DFT-r2SCAN run on VCo3 [Pm-3m], Ag substituting for Co, 1 in 24 finished: substitutional energy = 2.01 eV
DFT-r2SCAN run on orthorhombic perovskite ScAlO3, Lu_Sc center, site fraction 1/8 finished: substitutional energy = -0.03 eV
DFT-r2SCAN run on Rh3Zn [I4/mmm, tetragonal], In_Zn center, site fraction 1/8 finished: substitutional energy = 0.09 eV
DFT-HSE06 run on Pd5GaP [P4/mmm, tetragonal], Zn_Ga center, site fraction 1/4 finished: substitutional energy = 0.49 eV
DFT-r2SCAN run on HfRhPtZn [I-4m2, tetragonal], Au_Pt center, site fraction 1/8 finished: substitutional energy = 1.32 eV
MACE-MPA-0 (machine-learned potential) run on PtAg3 [Pm-3m, cubic], Cu_Pt center, site fraction 1/8 finished: substitutional energy = 0.28 eV
r2SCAN+rVV10 run on AgGaO2 [Pna21, orthorhombic], Al_Ga center, site fraction 1/8 finished: substitutional energy = -3.02 eV
SevenNet-l3i5 (machine-learned potential) run on Nb2Ir2GaBi [Fdd2], Fe substituting for Ir, 1 in 8 finished: substitutional energy = 0.47 eV